compound & symmetry & system & expt. & method & result \\
\hline
Cd₂HgZnTe₄ & Amm2, No. 38 & - & - & r²SCAN & heat of formation -0.46 eV/atom \\
SnO2 & Pa-3 & on the lattice of PbO2 & unstrained SnO2 (P42/mnm): band gap = 3.62 eV (300 K) & revM11 & calculated energy band gap 6.07 eV \\
Sc₃Al & Pm3̄m, No. 221 & - & - & r²SCAN & DOS near EF (about ±0.2 eV) 1.443 states/eV per atom; Fermi-surface average of vF 2.352 10⁵ m/s; Drude plasma energy ħω_p averaged over directions 3.700 eV; direction-averaged ρλ 11.84 10⁻¹⁶ Ω m² \\
SrCa₂Ga & P4/mmm, No. 123 & - & - & HSE & C33 32.51 GPa; C44 16.41 GPa; VRH Poisson's ratio 0.214; longitudinal wave speed cL in a polycrystal 3.898 km s⁻¹; transverse acoustic velocity vT in polycrystalline form 2.352 km s⁻¹; θD from elastic constants 232.7 K \\
Ru2Si3 & P63/mmc & - & - & rMS-RPBEl & heat of formation -0.24 eV/atom \\
GaNbO₄ (gallium niobate) & I4̄, No. 82 & - & - & HSE12 & calculated energy band gap 7.02 eV \\
Zr₂As & P6̄2m, No. 189 & - & - & PET-MAD-S 1.6 (machine-learned potential) & wavenumber of the lowest-lying optical phonon at the Brillouin zone centre (negative if imaginary) 86.64 cm⁻¹ \\
NaRb2TlF6 & R-3 & -0.75% biaxial strain in the (0001) plane & - & GGA-PBEsol & E_strain 0.380 meV/atom; average in-plane stress (tensile positive) -0.476 GPa \\
LiCd2GaO4 & I-42m & - & - & HSE & wavenumber of the lowest-lying optical phonon at the Brillouin zone centre (negative if imaginary) 110.2 cm⁻¹ \\
SrCaPb₂TeS₃ & Pm, No. 6 & - & - & PET-OMat-S (machine-learned potential) & V/N 29.1 Å³/atom \\
CsKCd₂SPo₂ & Cm, No. 8 & (001) biaxial strain, ε = +2.4% & - & HSE & calculated energy band gap 1.65 eV \\
Sc₄Al₂CN & P3̄m1, No. 164 & - & - & HSE & calculated energy band gap 0.00 eV \\